crystal, space group, case, theory, result
Sn3Ge7Si2, No. 8, -1% biaxial strain in the (010) plane, GGA-PBEsol, V/N 24.6 Å³ per atom
CdGeTeO6, No. 149, -, GGA-PBEsol, bulk modulus B 131 GPa